First-principles data

O6Sr5Zn in C2/m was studied in PBEsol, where its formation energy from the elements equals -2.48 eV per atom.